First-principles data

- AlGa<sub>2</sub>InAs<sub>4</sub> in Pm: GGA-PBEsol average nearest-neighbor distance around As (CN = 4) 2.502 angstrom
- W<sub>2</sub>Ti in Fmmm: r2SCAN+rVV10 theoretical energy band gap 0.0 eV
- ZrSeTe, atomically thin sheet, two layers, turned 180°, Te over a hollow: LDA (remark: doubtful) electron affinity 5.5 eV
- Al<sub>2</sub>B<sub>2</sub>N<sub>2</sub>AsP in P-6m2, 1 + 1 superlattice: PET-OMat-S+D3(BJ) (machine-learned potential) volume 15 Å^3/atom
- Si<sub>3</sub>CSn<sub>2</sub> in Cm: GGA-PBEsol crystallographic density D<sub>x</sub> 4.797 g cm⁻³, mean nearest-neighbour distance 2.159 angstrom, unit-cell edge length a 13.63 angstrom, b 3.213 angstrom, unit-cell parameter c 5.684 angstrom, β (conventional cell) 111.8 °
- VTe2, sheet, two layers, parallel, Te over V: PW91 theoretical energy band gap 0.0 eV
- InGaS2, sheet, two layers, turned 180°, S over Ga: HSE06+D3(BJ) theoretical energy band gap 2.2 eV
- GaInAsP in Pmm2, 1 + 1 superlattice: GFN1-xTB (tight binding) volume 25 Å^3/atom